DFT results

formula, space group, functional, ΔE_f [eV/atom]
Ca1 S4 Y2, Pnma, r2SCAN+rVV10, -2.45
In4SbAs3, P-43m, PBEsol, -0.15
O2 Ta3, Aem2, r²SCAN, -1.67
Y3Pd2In3, Cmcm, r²SCAN, -0.76
Fe3 In2 Mn4, P-1, r²SCAN, 0.09
CsMnP, P4/nmm, r2SCAN+rVV10, -0.69
Mg18Hg17GeS36, C2, r2SCANh, -0.94
Bi7 Cl40 K16 Lu1, Cm, HSEsol, -1.72